Task: estimate the DFT-PBEsol result for Zr4InSiC2 (P-6m2).
Answer: theoretical E_gap 0.00 eV